At the OFR2 level, cubic TiCuZnAl (F-43m) shows a formation energy of -0.21 eV/atom.